{"formula": "SnO2", "sg": "P4_2/mnm", "case": "rutile-type structure, in shear on (110) along [001], other stresses relaxed", "xc": "r²SCAN", "modulus of rigidity at low strain [GPa]": 99}
{"formula": "GaP", "sg": "F-43m", "case": "in shear on (111) along [-1-12], other stresses relaxed", "xc": "r²SCAN", "modulus of rigidity at low strain [GPa]": 48}
{"formula": "AuAl2", "sg": "Fm-3m", "case": "fluorite-type structure, in shear on (111) along [11-2], other stresses relaxed", "xc": "r²SCAN", "modulus of rigidity at low strain [GPa]": 34}